First-principles data

monoclinic yttrium scandium indium nitride Y₂Sc₂InN₅ (Cm, no. 8), neutral In on the Sc site (InSc) (site 1 of 2), supercell size: 30 atoms, reference: pure elements by PET-MAD-S 1.6 (machine-learned potential) → formation enthalpy 4.3 eV
SnCuS2 (P4mm), sheet, 3 layers by rev-vdW-DF2 (remark: doubtful) → energy of cleavage 0.6 J m⁻²